Calculated properties

Formula  Case  Functional  Remark  Result
bare W(110)  reaction Mo(cht)(CO)3 → C10H7MoO3* + H* (by C-H scission; Mo(cht)(CO)3 = tricarbonyl(cycloheptatriene)molybdenum) at a full inhibitor layer of trimethoxy(propyl)silane (bound by Si(nPr)(OMe)3 → SiC5H13O2* + CH2O* + ½ H2; 2.0 per nm²), less one molecule per cell,, 1.48 nm² cell  r2SCAN+rVV10  the reference layer relaxed to a lower form  QTAIM charge of the reacting W atom at the transition state 0.25 e; QTAIM charge of the reacting C atom at the transition state -0.43 e; QTAIM charge of the reacting H atom at the transition state -0.17 e
amorphous WO3 with 4.1 OH/nm² (model of the native oxide on W)  reaction HfCp(NMe2)3 → Hf(C5H5)(NMe2)2* + NMe2* (HfCp(NMe2)3 = (cyclopentadienyl)tris(dimethylamido)hafnium), 1.46 nm² supercell  r2SCAN+rVV10  one patch of a glass that a learned potential made  QTAIM charge of the reacting W atom at the transition state 3.03 e; QTAIM charge of the reacting O atom at the transition state -1.12 e; QTAIM charge of the reacting Hf atom at the transition state 2.40 e; QTAIM charge of the reacting N atom at the transition state -1.24 e